Calculated properties

monoclinic Si₂CGe in Cm, (010)-oriented surface, 5.1 Å film by DFT-LDA => work function 5.3 eV